First-principles data

- LiCd4Ge5O14(OH) [P-1]: r2SCAN shifted to the HSE06 gap threshold energy for direct absorption of 1 per micrometer 4.22 eV, theoretical absorption threshold measured from the band-gap energy 0.55 eV, threshold energy for direct absorption of 10 per micrometer 5.10 eV, absorption coefficient at 589 nm from direct transitions 0.00 per μm, theoretical maximum power conversion efficiency of a 0.5 μm thick solar cell from direct absorption 0.0 %
- C2 Cr1 Cs1 O6 [R-3]: r2SCAN+U shifted to the HSE06 gap threshold energy for direct absorption of 1 per micrometer 4.76 eV, theoretical absorption threshold measured from the band-gap energy 0.09 eV, threshold energy for direct absorption of 10 per micrometer 4.82 eV, absorption coefficient at 589 nm from direct transitions 0.00 per μm, theoretical maximum power conversion efficiency of a 0.5 μm thick solar cell from direct absorption 0.0 %